First-principles data

Task: estimate the DFT-r2SCAN result for an O atom (bonded to 1 In, 1 Ga and 2 Zn; 2.82 Å from the defect) at an O vacancy holding one H (charge +1; as H on metal; the missing O was bonded to 2 In, 1 Ga and 1 Zn; nearest metals In at 2.0 Å, Zn at 2.1 Å, Ga at 2.2 Å, In at 2.8 Å and Zn at 3.2 Å) in a-InGaZnO$_{4}$ (remark: such values missed their lab check; a learned potential made the glass; the sign means little, as η is near 1).
Answer: ¹⁷O quadrupolar coupling constant C_Q -2.57 MHz and quadrupolar asymmetry 0.92

Task: estimate the r²SCAN with semicore states result for an O atom (bonded to 3 In and 1 Ga at 1.87 to 2.28 Å) in amorphous 2:2:1 indium-gallium-zinc oxide (defect-free, quenched sample 3) (remark: such values missed their lab check; a learned potential made the glass).
Answer: ¹⁷O quadrupolar coupling constant C_Q -2.82 MHz

Task: estimate the r²SCAN with semicore states result for an O atom (bonded to 3 In and 1 Zn at 2.08 to 2.35 Å) in amorphous 4:2:3 indium-gallium-zinc oxide (defect-free, quenched sample 2) (remark: such values missed their lab check; a learned potential made the glass).
Answer: ¹⁷O quadrupolar coupling constant C_Q 3.95 MHz

Q: What does LAK on r²SCAN geometries give for an O atom (bonded to 2 Ga and 1 Zn at 1.80 to 1.99 Å) in amorphous Ga-Zn-O with Ga:Zn = 2:1 (defect-free, quenched sample 2) (remark: such values missed their lab check; a learned potential made the glass)?
A: The ¹⁷O quadrupolar coupling constant C_Q is 5.90 MHz.